{"compound": "monoclinic Nb2SiO7", "space_group": "C2, no. 5", "method": "r2SCAN+rVV10", "computed band gap [eV]": 2.95}
{"compound": "ZnPtS2", "space_group": "R-3", "method": "r2SCAN+rVV10", "computed band gap [eV]": 0.82}
{"compound": "monoclinic AgFe4F14", "space_group": "P21/c, no. 14", "method": "DFT-HSE06", "computed band gap [eV]": 2.59}
{"compound": "orthorhombic Ca3SiSe5", "space_group": "Pnma, no. 62", "method": "DFT-r2SCAN", "computed band gap [eV]": 2.78}
{"compound": "Ba3P2F4", "space_group": "C222", "method": "r2SCANh", "computed band gap [eV]": 1.28}
{"compound": "Zr2Fe17", "space_group": "P63/mmc", "method": "DFT-r2SCAN", "computed band gap [eV]": 0.00}
{"compound": "orthorhombic Sc3VC4", "space_group": "Immm, no. 71", "method": "DFT-r2SCAN", "computed band gap [eV]": 0.00}
{"compound": "K5Ag6TbCu2F32", "space_group": "C2", "method": "DFT-HSE06", "remark": "4f levels left out", "computed band gap [eV]": 3.71}
{"compound": "cubic FrRaHgSb", "space_group": "F-43m, no. 216", "method": "DFT-r2SCAN", "computed band gap [eV]": 0.92}
{"compound": "monoclinic ScTi3Mn8", "space_group": "C2/m, no. 12", "method": "DFT-r2SCAN", "computed band gap [eV]": 0.00}
{"compound": "tetragonal KNiO2", "space_group": "P41212, no. 92", "method": "DFT-HSE06", "computed band gap [eV]": 3.28}
{"compound": "triclinic CaHg3As6O18Br2", "space_group": "P-1, no. 2", "method": "DFT-HSE06", "computed band gap [eV]": 2.93}
{"compound": "orthorhombic SrCoO2F", "space_group": "Imm2, no. 44", "method": "r2SCAN+U", "computed band gap [eV]": 2.64}
{"compound": "monoclinic Ca4HfAs4", "space_group": "Cm, no. 8", "method": "DFT-r2SCAN", "computed band gap [eV]": 0.27}
{"compound": "trigonal LaCu3Sb2", "space_group": "P-3m1, no. 164", "method": "r2SCAN+rVV10", "computed band gap [eV]": 0.00}
{"compound": "tetragonal sodium beryllate", "space_group": "I-42d, no. 122", "method": "DFT-HSE06", "computed band gap [eV]": 5.12}
{"compound": "trigonal MnCr2VTe6", "space_group": "P-31c, no. 163", "method": "DFT-r2SCAN", "computed band gap [eV]": 0.00}
{"compound": "hexagonal Ba2CrRuO6", "space_group": "P63mc, no. 186", "method": "DFT-r2SCAN", "computed band gap [eV]": 0.83}
{"compound": "MgBO2F", "space_group": "Pca21", "method": "DFT-HSE06", "computed band gap [eV]": 7.87}
{"compound": "rhombohedral BiNi2TiO6", "space_group": "R3, no. 146", "method": "r2SCAN+U+rVV10", "computed band gap [eV]": 1.68}
{"compound": "triclinic (NH4)2Rb3Al4TaF22", "space_group": "P1, no. 1", "system": "start: HSE06", "method": "GW (G0W0@HSE06)", "computed band gap [eV]": 10.32}
{"compound": "monoclinic Li5AlTc8N16", "space_group": "C2/m, no. 12", "method": "r2SCANh", "computed band gap [eV]": 0.66}
{"compound": "zinc-blende copper(I) bromide", "method": "DFT-r2SCAN", "computed band gap [eV]": 0.90, "experimental value": "band gap = 2.98 eV (zincblende)"}
{"compound": "orthorhombic Sr2YCoO5", "space_group": "Pnma, no. 62", "method": "r2SCAN+U", "computed band gap [eV]": 1.87}
{"compound": "MoSbS4", "space_group": "P1", "method": "r2SCAN+rVV10", "computed band gap [eV]": 0.99}
{"compound": "Cs3LiGe4", "space_group": "Pnma", "method": "DFT-HSE06", "computed band gap [eV]": 1.62}
{"compound": "trigonal NiSc2Se5", "space_group": "P-3, no. 147", "method": "r2SCAN+rVV10", "computed band gap [eV]": 0.00}
{"compound": "monoclinic Yb2MnFeO6", "space_group": "P21/c, no. 14", "method": "DFT-HSE06", "computed band gap [eV]": 0.95}
{"compound": "hexagonal Si(SeO3)2", "space_group": "P63mc, no. 186", "method": "DFT-HSE06", "computed band gap [eV]": 5.65}
{"compound": "orthorhombic BaSnRuO5", "space_group": "Pbam, no. 55", "method": "DFT-r2SCAN", "computed band gap [eV]": 0.51}
{"compound": "tetragonal Fe13Co2Rh5", "space_group": "I4/mmm, no. 139", "method": "DFT-r2SCAN", "computed band gap [eV]": 0.00}
{"compound": "Al2O3", "space_group": "P4/m", "method": "DFT-HSE06", "computed band gap [eV]": 6.43, "experimental value": "Al2O3 (phase not stated): band gap = 8.8 eV (direct)"}